{"formula": "monoclinic Li3Fe3O8", "sg": "#12", "xc": "r2SCAN+U", "net magnetic moment [μB per atom]": 0.8}
{"formula": "rhombohedral Cs2ZnNiF6", "sg": "#166", "xc": "r2SCAN+U", "net magnetic moment [μB per atom]": 0.0}
{"formula": "Cs2UI2Br4", "sg": "I4/mmm", "xc": "r2SCAN+U", "net magnetic moment [μB per atom]": 0.2}
{"formula": "Fe2TaIn", "sg": "Fm-3m", "xc": "r²SCAN", "net magnetic moment [μB per atom]": 0.0}
{"formula": "orthorhombic Fe4Rh3Ir", "sg": "#47", "xc": "r²SCAN", "net magnetic moment [μB per atom]": 2.2}
{"formula": "CaMnCoP2", "sg": "I-4m2", "xc": "r²SCAN", "net magnetic moment [μB per atom]": 0.4}
{"formula": "monoclinic LaZnFeSnO6", "sg": "#7", "xc": "r2SCAN+U", "net magnetic moment [μB per atom]": 0.0}
{"formula": "Rh3Pt7", "sg": "C2/m", "xc": "r²SCAN", "net magnetic moment [μB per atom]": 0.6}